DFT results

| Formula | Case | Theory | Remark | Result |
|---|---|---|---|---|
| amorphous SiO2 film surface with an areal OH density of 4.1/nm² | reaction C2H5O* + H* → EtOH at a full inhibitor layer of ethanol (bound by EtOH + OH* → C2H5O* + H2O; 3.4 per nm²), 1.45 nm² supercell | transition-state theory on HSE06-D3(BJ)//r2SCAN+rVV10 | r2SCAN+rVV10 missed its lab check on layers' densities and losses; a lower path may exist; one patch of a glass that a learned potential made; the products lie above the transition state; the slab has a lower form | Arrhenius activation energy Ea,f of the forward step, T = 250 °C 1.56 eV; common logarithm of the forward-reaction rate coefficient in s⁻¹ at 250 °C -2.4 |
| amorphous Al2O3 film surface with an areal OH density of 7.2/nm² | reaction C2H6ClOSi* + H* → C2H7ClOSi at a full inhibitor layer of dichlorodimethylsilane (bound by SiMe2Cl2 + H* → SiC2H6Cl* + HCl; 3.6 per nm²), 1.11 nm² supercell | transition-state theory on HSE06-D3(BJ)//r2SCAN+rVV10 | r2SCAN+rVV10 missed its lab check on layers' densities and losses; one patch of a glass that a learned potential made; the slab has a lower form | Arrhenius activation energy Ea,f of the forward step, T = 250 °C 0.61 eV; common logarithm of the forward-reaction rate coefficient in s⁻¹ at 250 °C 6.9; log10(k_rev/s⁻¹) at 250 °C 12.5; Arrhenius activation energy for desorption of the gaseous product at 250 °C 0.77 eV; log10 of the rate coefficient for desorption of the gaseous product in s⁻¹ at 250 °C 11.2 |
| hydroxylated ZrO2(-111) in the monoclinic phase, with 4.5 bridging OH/nm² | reaction C4H9S* + H* → BuSH at a full inhibitor layer of butanethiol (bound by BuSH + OH* → C4H9S* + H2O; 3.0 per nm²), 1.33 nm² supercell | transition-state theory on HSE06-D3(BJ)//r2SCAN+rVV10 | r2SCAN+rVV10 missed its lab check on layers' densities and losses | Arrhenius activation energy Ea,f of the forward step, T = 250 °C 0.96 eV; common logarithm of the forward-reaction rate coefficient in s⁻¹ at 250 °C 3.9; log10(k_rev/s⁻¹) at 250 °C 12.7; Arrhenius activation energy for desorption of the gaseous product at 250 °C 1.09 eV; log10 of the rate coefficient for desorption of the gaseous product in s⁻¹ at 250 °C 7.3 |
| amorphous TiO2 with 4.1 OH per nm² | reaction BuPO3H2* → BuPO3H2 at a full inhibitor layer of butylphosphonic acid (bound by BuPO3H2 + OH* → PC4H10O3* + H2O; 3.4 per nm²), 1.46 nm² cell | transition-state theory on r2SCAN+rVV10 | this method missed its lab check on layers' densities and losses; from a constrained structure, not a true saddle; one patch of a glass that a learned potential made; with estimated vibrations | Arrhenius activation energy Ea,f of the forward step, T = 250 °C 0.10 eV; base-10 logarithm of the forward frequency factor in s⁻¹ at 250 °C 13.5; common logarithm of the forward-reaction rate coefficient in s⁻¹ at 250 °C 12.5 |
| silicon (100)-(2×1) surface in which every dimer carries one NH2 group and one hydrogen atom (NH2 always on the same side of the row) | reaction C4H9S* → C4H8 + SH* at a full inhibitor layer of butanethiol (bound by BuSH + NH2* → C4H9S* + NH3; 3.4 per nm²), 1.18 nm² supercell | transition-state theory on optB88-vdW//r2SCAN+rVV10 | r2SCAN+rVV10 missed its lab check on layers' densities and losses | Arrhenius activation energy Ea,f of the forward step, T = 250 °C 2.23 eV; common logarithm of the forward-reaction rate coefficient in s⁻¹ at 250 °C -6.7; log10(k_rev/s⁻¹) at 250 °C -3.7; Arrhenius activation energy for desorption of the gaseous product at 250 °C 0.52 eV; log10 of the rate coefficient for desorption of the gaseous product in s⁻¹ at 250 °C 10.5 |
| amorphous HfO2 with 6.7 OH per nm² | reaction C4H10N* + H* → BuNH2 at a full inhibitor layer of butylamine (bound by BuNH2 + OH* → C4H10N* + H2O; 4.2 per nm²), 1.19 nm² cell | transition-state theory on HSE06-D3(BJ)//r2SCAN+rVV10 | r2SCAN+rVV10 missed its lab check on layers' densities and losses; one patch of a glass that a learned potential made | Arrhenius activation energy Ea,f of the forward step, T = 250 °C 0.61 eV; common logarithm of the forward-reaction rate coefficient in s⁻¹ at 250 °C 6.7; log10(k_rev/s⁻¹) at 250 °C 8.9; Arrhenius activation energy for desorption of the gaseous product at 250 °C 0.77 eV; log10 of the rate coefficient for desorption of the gaseous product in s⁻¹ at 250 °C 10.7 |
| amorphous Ta2O5 film surface with an areal OH density of 4.7/nm² | reaction C3H9OSi* + H* → C3H10OSi at a full inhibitor layer of (dimethylamino)trimethylsilane (bound by SiMe3(NMe2) + H* → SiC3H9* + C2H7N; 3.9 per nm²), 1.27 nm² supercell | transition-state theory on HSE06-D3(BJ)//r2SCAN+rVV10 | r2SCAN+rVV10 missed its lab check on layers' densities and losses; one patch of a glass that a learned potential made; the slab has a lower form | Arrhenius activation energy Ea,f of the forward step, T = 250 °C 1.17 eV; common logarithm of the forward-reaction rate coefficient in s⁻¹ at 250 °C 1.5; log10(k_rev/s⁻¹) at 250 °C 7.4; Arrhenius activation energy for desorption of the gaseous product at 250 °C 0.80 eV; log10 of the rate coefficient for desorption of the gaseous product in s⁻¹ at 250 °C 11.7 |
| bare (100) face of TiN | reaction C5H13O2Si* → C3H7* + C2H6O2Si* at a full inhibitor layer of trimethoxy(propyl)silane (bound by Si(nPr)(OMe)3 → SiC5H13O2* + CH3O*; 1.7 per nm²), 1.78 nm² supercell | transition-state theory on r2SCAN+rVV10 | this method missed its lab check on layers' densities and losses; an unconfirmed saddle; the saddle may be that of another motion; with estimated vibrations | Arrhenius activation energy Ea,f of the forward step, T = 250 °C 1.68 eV; base-10 logarithm of the forward frequency factor in s⁻¹ at 250 °C 13.5; common logarithm of the forward-reaction rate coefficient in s⁻¹ at 250 °C -2.7; log10 of the forward rate per site in s⁻¹ at 250 °C, ignoring the reverse reaction -2.7 |
| clean (110) surface of tungsten | reaction C2H5O* → C2H5* + O* at a full inhibitor layer of ethanol (bound by EtOH → C2H5O* + ½ H2; 6.7 per nm²), 1.48 nm² supercell | transition-state theory on r2SCAN+rVV10 | this method missed its lab check on layers' densities and losses; a lower path may exist | Arrhenius activation energy Ea,f of the forward step, T = 250 °C 0.73 eV; base-10 logarithm of the forward frequency factor in s⁻¹ at 250 °C 13.4; common logarithm of the forward-reaction rate coefficient in s⁻¹ at 250 °C 6.3 |
| bare C54-TiSi2(001) | reaction C5H13O2Si* → C3H7* + C2H6O2Si* at a full inhibitor layer of trimethoxy(propyl)silane (bound by Si(nPr)(OMe)3 → SiC5H13O2* + CH3O*; 1.3 per nm²), 1.57 nm² cell | transition-state theory on optB88-vdW//r2SCAN+rVV10 | r2SCAN+rVV10 missed its lab check on layers' densities and losses; the slab has a lower form | Arrhenius activation energy Ea,f of the forward step, T = 250 °C 1.86 eV; common logarithm of the forward-reaction rate coefficient in s⁻¹ at 250 °C -4.7; log10 of the forward rate per site in s⁻¹ at 250 °C, ignoring the reverse reaction -4.7 |
| clean (110) surface of molybdenum | reaction C2H3O* → CH3* + CO* at a full inhibitor layer of acetic acid (bound by AcOH → C2H3O* + O* + ½ H2; 3.9 per nm²), 1.54 nm² supercell | transition-state theory on r2SCAN+rVV10 | this method missed its lab check on layers' densities and losses | Arrhenius activation energy Ea,f of the forward step, T = 250 °C 1.31 eV; base-10 logarithm of the forward frequency factor in s⁻¹ at 250 °C 12.8; common logarithm of the forward-reaction rate coefficient in s⁻¹ at 250 °C 0.2; log10 of the forward rate per site in s⁻¹ at 250 °C, ignoring the reverse reaction 0.2 |
| amorphous MoO3 with 4.1 OH/nm² (model of the native oxide on Mo) | reaction C4H9S* → C4H8 + SH* at a full inhibitor layer of butanethiol (bound by BuSH + OH* → C4H9S* + H2O; 4.1 per nm²), 1.46 nm² supercell | transition-state theory on r2SCAN+rVV10 | this method missed its lab check on layers' densities and losses; its electronic state is in doubt; may be too low, as electrons probably enter the slab's coarsely sampled conduction band; one patch of a glass that a learned potential made | Arrhenius activation energy Ea,f of the forward step, T = 250 °C 1.94 eV; base-10 logarithm of the forward frequency factor in s⁻¹ at 250 °C 13.6; common logarithm of the forward-reaction rate coefficient in s⁻¹ at 250 °C -5.1; log10(k_rev/s⁻¹) at 250 °C 1.6 |
| amorphous Si3N4 film surface with NH2 and NH site densities of 4.3 and 4.3 nm⁻², respectively | reaction C5HF6O2* + H* → Hhfac at a full inhibitor layer of hexafluoroacetylacetone (enol) (bound by Hhfac + NH2* → C5HO2F6* + NH3; 1.7 per nm²), 1.16 nm² supercell | transition-state theory on optB88-vdW//r2SCAN+rVV10 | r2SCAN+rVV10 missed its lab check on layers' densities and losses; its edge-sharing tetrahedra may be unusually reactive; one patch of a glass that a learned potential made; the slab has a lower form | Arrhenius activation energy Ea,f of the forward step, T = 250 °C 3.59 eV; common logarithm of the forward-reaction rate coefficient in s⁻¹ at 250 °C -21.3; log10(k_rev/s⁻¹) at 250 °C 8.9; Arrhenius activation energy for desorption of the gaseous product at 250 °C 0.85 eV; log10 of the rate coefficient for desorption of the gaseous product in s⁻¹ at 250 °C 9.3 |
| clean (111) surface of copper | reaction C2H5O* → C2H4O + H* at a full inhibitor layer of ethanol (bound by EtOH → C2H5O* + ½ H2; 4.7 per nm²), 1.48 nm² supercell | transition-state theory on r2SCAN+rVV10 | this method missed its lab check on layers' densities and losses | Arrhenius activation energy Ea,f of the forward step, T = 250 °C 0.93 eV; base-10 logarithm of the forward frequency factor in s⁻¹ at 250 °C 13.8; common logarithm of the forward-reaction rate coefficient in s⁻¹ at 250 °C 4.9; log10(k_rev/s⁻¹) at 250 °C 8.8; Arrhenius activation energy for desorption of the gaseous product at 250 °C 0.34 eV; log10 A (s⁻¹) for desorption of the gaseous product at 250 °C 15.7 |
| native copper oxide modeled as Cu2O(100) with 5.6 bridging OH nm⁻² | reaction C3H9OSi* + H* → C3H10OSi at a full inhibitor layer of (dimethylamino)trimethylsilane (bound by SiMe3(NMe2) + H* → SiC3H9* + C2H7N; 2.8 per nm²), 1.43 nm² supercell | transition-state theory on HSE06-D3(BJ)//r2SCAN+rVV10 | r2SCAN+rVV10 missed its lab check on layers' densities and losses; a lower path may exist; an unconfirmed saddle; with estimated vibrations | Arrhenius activation energy Ea,f of the forward step, T = 250 °C 2.27 eV; common logarithm of the forward-reaction rate coefficient in s⁻¹ at 250 °C -8.4; log10(k_rev/s⁻¹) at 250 °C 12.2 |
| amorphous Si2N2O functionalized with NH2 at 1.7/nm², OH at 3.4/nm² and NH at 3.4/nm² | reaction C3H9OSi* + H* → C3H10OSi at a full inhibitor layer of (dimethylamino)trimethylsilane (bound by SiMe3(NMe2) + H* → SiC3H9* + C2H7N; 2.5 per nm²), 1.18 nm² supercell | transition-state theory on optB88-vdW//r2SCAN+rVV10 | r2SCAN+rVV10 missed its lab check on layers' densities and losses; an upper limit; from a constrained structure, not a true saddle; its edge-sharing tetrahedra may be unusually reactive; one patch of a glass that a learned potential made; the slab has a lower form; with estimated vibrations | Arrhenius activation energy Ea,f of the forward step, T = 250 °C 3.52 eV; common logarithm of the forward-reaction rate coefficient in s⁻¹ at 250 °C -20.4 |
| clean (0001) surface of ruthenium | reaction C4H7O2* → C4H7O* + O* at a full inhibitor layer of butanoic acid (bound by nPrCOOH → C4H7O2* + ½ H2; 6.3 per nm²), 1.57 nm² supercell | transition-state theory on optB88-vdW//r2SCAN+rVV10 | r2SCAN+rVV10 missed its lab check on layers' densities and losses | Arrhenius activation energy Ea,f of the forward step, T = 250 °C 1.38 eV; common logarithm of the forward-reaction rate coefficient in s⁻¹ at 250 °C 0.0; log10 of the forward rate per site in s⁻¹ at 250 °C, ignoring the reverse reaction 0.0 |
| amorphous InGaZnO4 film surface with an areal OH density of 6.9/nm² | reaction C3H9OSi* + H* → C3H10OSi at a full inhibitor layer of (dimethylamino)trimethylsilane (bound by SiMe3(NMe2) + H* → SiC3H9* + C2H7N; 3.4 per nm²), 1.16 nm² supercell | transition-state theory on ωB97M-V//r2SCAN+rVV10 | r2SCAN+rVV10 missed its lab check on layers' densities and losses; one patch of a glass that a learned potential made; the saddle may be that of another motion; the slab has a lower form | Arrhenius activation energy Ea,f of the forward step, T = 250 °C 1.59 eV; common logarithm of the forward-reaction rate coefficient in s⁻¹ at 250 °C -1.9; log10(k_rev/s⁻¹) at 250 °C 10.7 |